Calculated properties

HSE06-D3(BJ)//r2SCAN+rVV10 run on amorphous SiO2 with 4.1×10¹⁴ OH/cm², reaction Ru(chd)(CO)3 → Ru(chd)(CO)2* + CO (Ru(chd)(CO)3 = tricarbonyl(1,3-cyclohexadiene)ruthenium), 1.45 nm² cell (remark: r2SCAN+rVV10 missed its lab check on barriers; a lower path may exist; one patch of a glass that a learned potential made; the slab has a lower form) finished: E_a from the adsorbed state = 1.83 eV, energy of the transition state with respect to the separated reactants = 0.79 eV